DFT results

bare CoSi2(111), ending in a Si-Co-Si trilayer, F atom (bonded to Si of the surface) of adsorbed atomic F, coverage 0.91 per nm²
functional: RPBE ΔSCF on r2SCAN+rVV10 geometries
remark: its lab check passed, but had no case like this
F 1s XPS peak position on a Fermi-referenced binding-energy scale calibrated with one measured line: 684.58 eV

the aqueous cleavage of the Hf-O bond of Hf(OH)3-OSi(OH)3 (a cluster model of a silicate of Hf) by H3PO4, 3 further explicit waters, etchant at 1 mol/L, a path on which the metal first binds the new group
functional: B3LYP-D4/C-PCM
remark: this method missed its lab check; the metal has fewer neighbors than in many solids, so may react far more easily than its film; the metal may hold too few waters; ωB97M-V's barriers on metals are below measured ones; forms with a further bridge, which can be much lower, were left out
free energy difference at 25 °C between the two points that fix the ωB97M-V barrier (upper minus lower): 45.6 kJ/mol

amorphous oxide with a metal composition of In:Ga:Zn = 1:2:1, O atom (bonded to 1 In and 2 Ga; 2.92 Å from the defect) at an O vacancy (charge 0; the missing O was bonded to 1 In, 2 Ga and 1 Zn; nearest metals Ga at 1.6 Å, In at 1.6 Å, Zn at 1.9 Å, Ga at 3.2 Å and Ga at 3.2 Å)
functional: LAK on r2SCAN geometries
remark: such values missed their lab check; a learned potential made the glass; includes a lasting rearrangement of the glass
¹⁷O QCC (C_Q): 4.85 MHz

the reaction BH* → B* + H* on Mo(110) precovered with 8.0 O per nm², 1.12 nm² cell
functional: rev-vdW-DF2
remark: not checked against measurements
ΔE_r (each adsorbed species calculated separately): 0.06 eV

gaseous RuFCl3, name: trichlorofluororuthenium
functional: ωB97M-V//ωB97X-D3(BJ)
remark: a ground state's spin is unsure
multiplicity of the electronic ground state: 1

4-atom tungsten cluster on the (0001) surface of titanium, energetically preferred 3D or upright adsorption geometry
functional: PBEsol
remark: the program warned about an electronic state; the slab's magnetism may be an artefact
r_min(W-W) within the cluster: 2.38 angstrom
nearest-neighbor distance to a surface Ti atom: 2.49 angstrom
Hirshfeld-partitioned net spin moment on the supported cluster: 0.0 μ_B
metal–support adhesion energy of the whole cluster, with the free cluster held in its adsorbed shape (positive if bound): 13.84 eV

the (103) twin boundary in MnP-type NiSi
functional: r²SCAN
remark: not checked against measurements; a lower structure may exist
grain boundary energy: 0.733 J m⁻²
ΔV/A: 0.12 angstrom

an O vacancy near the interface of Al2O3 on Al0.25Ga0.75N(0001), 0.8 Å into the amorphous Al2O3 from interface 1, the Ga face, (0001), of Al0.25Ga0.75N against Al2O3, total charge +1, reaction: H in the O vacancy → the vacancy + H on a nearby anion
functional: HISS + transition-state theory with a kT/h prefactor
remark: one path at one site in one model; not checked against measurements
log10 of the forward rate constant (s⁻¹) from the ZPE-corrected barrier at 125 °C: -14.5
log10 of the forward rate constant (s⁻¹) from the ZPE-corrected barrier at 400 °C: -3.0
log10 k_r (s⁻¹, ZPE-corrected, T = 125 °C): 5.5
log10 k_r (s⁻¹, ZPE-corrected, T = 400 °C): 8.7